Computed values

DFT-HSE06 gives FrAsBrF3 in C2/m a computed least direct gap of 5.00 eV, a computed band gap with spin-orbit coupling of 4.93 eV and a computed least direct gap with spin-orbit coupling of 4.93 eV.

r²SCAN+rVV10 gives Tl2GeTeO6 in R3 a computed least direct gap of 2.68 eV and a computed band gap with spin-orbit coupling of 2.55 eV.

DFT-HSE06 predicts that C6H16Cl4N4Pt in P21/c has a computed least direct gap of 3.14 eV, a computed band gap with spin-orbit coupling of 3.18 eV and a computed least direct gap with spin-orbit coupling of 3.18 eV.

DFT-HSE06 predicts that BaCu2Sb2Se6 in P-1 has a computed least direct gap of 1.00 eV, a computed band gap with spin-orbit coupling of 0.87 eV and a computed least direct gap with spin-orbit coupling of 0.98 eV.

DFT-r2SCAN gives Li4YbN2 in I41/amd a computed least direct gap of 0.11 eV and a computed band gap with spin-orbit coupling of 0.00 eV.

DFT-HSE06 gives C12H9Ag3As2N2O12 in P-1 a computed least direct gap of 2.20 eV and a computed band gap with spin-orbit coupling of 2.16 eV.

GW (G₀W₀@r²SCAN) predicts that CaPdP2O7 in Imma has a computed least direct gap of 2.85 eV, a quasiparticle weight at valence top of 0.77, a quasiparticle weight at conduction bottom of 0.77, a computed band gap with spin-orbit coupling of 2.83 eV and a computed least direct gap with spin-orbit coupling of 2.85 eV.

r²SCAN+rVV10 gives Tl3GaTh2Te6 in C2/m a computed least direct gap of 0.47 eV and a computed band gap with spin-orbit coupling of 0.45 eV.